Calculated properties

| Formula | Symmetry | Case | Functional | Remark | Result |
|---|---|---|---|---|---|
| YZn2Ga | P63/mmc | (10-10) surface, 11.1 Å thin film | r²SCAN+D3(BJ)-ATM | - | electronic density of states near the Fermi level (within about 0.2 eV) 0.319 states/eV per atom |
| YPt2Si | Pnma | (100) surface, 10.9 Å thin film | v2-sregTM | - | electronic density of states near the Fermi level (within about 0.2 eV) 0.593 states/eV per atom |
| Nb2Fe | I4/mcm | (100) surface, 6.0 Å thin film | hybrid DFT (HSE06) | - | electronic density of states near the Fermi level (within about 0.2 eV) 0.449 states/eV per atom; DOS spin polarization near EF -12.69 %; maximum site-projected spin moment 3.065 Bohr magnetons |
| ScVB4 | - | film with its surfaces parallel to the (11-20) planes, roughly 8 Å in thickness, outermost Sc sites occupied by Ti | DFT (r2SCAN) | - | electronic density of states near the Fermi level (within about 0.2 eV) 0.471 states/eV per atom |
| BaAgSb | - | film with its surfaces parallel to the (100) planes, around 7 Å in thickness, indices relative to the ordered structure's axes, outermost Ag exchanged for Au | MS-B86bl | - | electronic density of states near the Fermi level (within about 0.2 eV) 0.500 states/eV per atom |
| Co3PdNi2 | P-6m2 | (11-20) surface, 6.3 Å thin film | DFT-PBEsol | - | electronic density of states near the Fermi level (within about 0.2 eV) 1.286 states/eV per atom; DOS spin polarization near EF -76.74 %; maximum site-projected spin moment 1.988 Bohr magnetons |
| La5SiTe4 | I4/m | (100) surface, 10.0 Å film | DFT (r2SCAN) | doubtful | electronic density of states near the Fermi level (within about 0.2 eV) 0.497 states/eV per atom |
| Zr3NbBi | C2/m | (100) surface, 10.9 Å thin film | OFR2 | - | electronic density of states near the Fermi level (within about 0.2 eV) 1.079 states/eV per atom |
| ZrAu3 | Pmmn | - | hybrid DFT (HSE06) | - | electronic density of states near the Fermi level (within about 0.2 eV) 0.390 states/eV per atom |
| Ca2Ag3In2 | C2/m | (001) surface, 19.6 Å film | DFT (r2SCAN) | - | electronic density of states near the Fermi level (within about 0.2 eV) 0.504 states/eV per atom |
| MoPd7 | I4/mmm | (100) surface, 3.9 Å thin film | DFT (r2SCAN) | - | electronic density of states near the Fermi level (within about 0.2 eV) 0.837 states/eV per atom |
| AlSnS2 | I4/mcm | (100) surface, 15.6 Å film | optB86b-vdW | - | electronic density of states near the Fermi level (within about 0.2 eV) 0.159 states/eV per atom |
| VCr2Mn | I4/mmm | (100) surface, 4.0 Å thin film | DFT (r2SCAN) | - | electronic density of states near the Fermi level (within about 0.2 eV) 1.122 states/eV per atom |
| IrCu8 | I4/mmm | (100) surface, 7.6 Å thin film | optB86b-vdW | - | electronic density of states near the Fermi level (within about 0.2 eV) 0.476 states/eV per atom |
| Ag4Al3 | - | film with its surfaces parallel to the (100) planes, parent-cubic {211} orientation, with a thickness of about 11 Å | hybrid DFT (HSE06) | doubtful | electronic density of states near the Fermi level (within about 0.2 eV) 0.372 states/eV per atom |
| CaSn4Se6 | - | film with its surfaces parallel to the (100) planes, around 9 Å in thickness, indices relative to the ordered structure's axes, outermost Se exchanged for S | DFT-PBEsol | - | electronic density of states near the Fermi level (within about 0.2 eV) 0.486 states/eV per atom |
| Ba2ScO4 | I4/mmm | (001) surface, 6.6 Å thin film | DFT-PBEsol | - | electronic density of states near the Fermi level (within about 0.2 eV) 1.277 states/eV per atom |
| La2Pd2Sn | - | film with its surfaces parallel to the (100) planes, around 12 Å in thickness, indices relative to the ordered structure's axes, outermost La exchanged for Lu | rev-vdW-DF2 | - | electronic density of states near the Fermi level (within about 0.2 eV) 0.459 states/eV per atom |
| V2CrCo | P4/mmm | (110) surface, 4.1 Å thin film | DFT-PBEsol | - | electronic density of states near the Fermi level (within about 0.2 eV) 1.210 states/eV per atom; maximum site-projected spin moment 0.000 Bohr magnetons |
| Sc3Se2S | Immm | (001) surface, 17.1 Å thin film | r²SCAN+SOC | - | electronic density of states near the Fermi level (within about 0.2 eV) 0.493 states/eV per atom |
| Ti2MoAu | Fm-3m | (110) surface, 4.5 Å thin film | TM | - | electronic density of states near the Fermi level (within about 0.2 eV) 1.050 states/eV per atom |
| aluminum diboride (AlB2) | P6/mmm | (11-20) surface, 4.5 Å thin film | hybrid DFT (HSE06) | - | electronic density of states near the Fermi level (within about 0.2 eV) 0.202 states/eV per atom |
| Sc3Se2S2 | C2/m | (110) surface, 7.0 Å thin film | r²SCAN-L | - | electronic density of states near the Fermi level (within about 0.2 eV) 0.373 states/eV per atom |
| SrPtCuAl5 | Imm2 | (010) surface, 7.3 Å thin film | BEEF-vdW | doubtful | electronic density of states near the Fermi level (within about 0.2 eV) 0.586 states/eV per atom |
| MgIn8 | I4/mmm | (001) surface, 4.9 Å thin film | WC | - | electronic density of states near the Fermi level (within about 0.2 eV) 0.716 states/eV per atom |
| Ti5Ru4Zn | P4/mmm | - | hybrid DFT (HSE06) | - | electronic density of states near the Fermi level (within about 0.2 eV) 0.158 states/eV per atom |
| Pt2Cu13 | P-1 | (010) surface, 10.7 Å film | DFT (r2SCAN) | - | electronic density of states near the Fermi level (within about 0.2 eV) 0.362 states/eV per atom |
| V5Cu | Cmmm | - | HISS | - | electronic density of states near the Fermi level (within about 0.2 eV) 0.753 states/eV per atom |
| copper germanium telluride (Cu2GeTe3) | Imm2 | (010) surface, 18.8 Å thin film | DFT-PBEsol | - | electronic density of states near the Fermi level (within about 0.2 eV) 0.183 states/eV per atom |
| W3B2 | P4/mbm | - | optPBE-vdW | - | electronic density of states near the Fermi level (within about 0.2 eV) 0.409 states/eV per atom |
| InSnBi | F-43m | - | hybrid DFT (HSE06) | - | electronic density of states near the Fermi level (within about 0.2 eV) 0.288 states/eV per atom; average Fermi velocity 7.589 10⁵ m/s |
| Pt2AuAg3 | P-3m1 | (0001) surface, 21.2 Å thin film | GAM | doubtful | electronic density of states near the Fermi level (within about 0.2 eV) 0.351 states/eV per atom |